{"formula": "SrGaP", "sg": "Pnma", "xc": "SevenNet-l3i5 (machine-learned potential)", "heat of formation [eV per atom]": -0.8}
{"formula": "Cu4C4N4Se3S", "sg": "R3m", "xc": "TPSS", "remark": "doubtful: it includes the strain energy of another functional's geometry", "heat of formation [eV per atom]": 0.3}
{"formula": "Ag2HgGeTe3S", "sg": "P1", "xc": "r2SCAN", "heat of formation [eV per atom]": -0.2}
{"formula": "Zn2AlBa12", "sg": "I4/m", "xc": "optB88-vdW", "remark": "doubtful: it includes the strain energy of another functional's geometry", "heat of formation [eV per atom]": 0.0}
{"formula": "Al2Ga2P3Sb", "sg": "P3m1", "xc": "PET-OMat-S (machine-learned potential)", "heat of formation [eV per atom]": -0.4}
{"formula": "Pb5SnSeTe2S3", "sg": "Pm", "xc": "r2SCAN-L", "remark": "doubtful: it includes the strain energy of another functional's geometry", "heat of formation [eV per atom]": -0.5}
{"formula": "Ni10NbTa", "sg": "P-1", "xc": "r2SCAN", "heat of formation [eV per atom]": -0.2}
{"formula": "BiSb3S2Te4", "sg": "Pm", "case": "sheet, 1 layer", "xc": "r2SCAN+D3(BJ)", "heat of formation [eV per atom]": -0.1}
{"formula": "OsAcRb2O6", "sg": "Fm-3m", "xc": "rMS-RPBEl", "remark": "doubtful: it includes the strain energy of another functional's geometry", "heat of formation [eV per atom]": -1.6}
{"formula": "PtLaAs", "sg": "P-6m2", "xc": "PET-OMat-S (machine-learned potential)", "heat of formation [eV per atom]": -1.3}
{"formula": "InCu5", "sg": "P-62m", "xc": "HSE06", "remark": "doubtful: it includes the strain energy of another functional's geometry", "heat of formation [eV per atom]": 0.0}
{"formula": "YLu2Au5", "sg": "Amm2", "xc": "PET-OMAD-S (machine-learned potential)", "heat of formation [eV per atom]": -0.8}